Simulation summary

gaseous SnMe3(acac) (acac: acetylacetonato) was studied in PBE0-D3(BJ), where its closest Sn-C separation between the central atom and its ligands equals 2.137 Å, its maximum Sn-C distance between the central atom and its ligands equals 2.159 Å, its closest Sn-O separation between the central atom and its ligands equals 2.101 Å, its maximum Sn-O distance between the central atom and its ligands equals 2.387 Å, its intrinsic atomic orbital (IAO) charge of the central Sn atom equals 1.41 e and its net Bader charge on the Sn center equals 1.89 e. the gas-phase dissociative ionization e⁻ + Se(vinyl)Cl → SeCl + C2H3⁺ + 2 e⁻ was studied in B2GP-PLYP-D3(BJ)//ωB97X-D3(BJ) (remark: not checked against measurements), where its 0 K thermochemical limit for the reaction equals 11.60 eV.